Simulation summary

a mean-field microkinetic model on r²SCAN+rVV10//rev-vdW-DF2 (worse than guessing on published processes) gives thermal ALD of Mo on Mo(321) from Mo(CO)6, then O3 (doses: 10 Pa for 2 s then 100 Pa for 10 s, with 5 s purges) (remark: this model missed its lab check; every site acts as a step edge in the model; the model has no sink for the precursor's carbon, so any that stays limits growth; saturation is unsure, as dense layers rebuild the surface; self-limited growth, with solid MoO2 favoured) a net Mo GPC at 100 °C of 2.5 atoms/nm².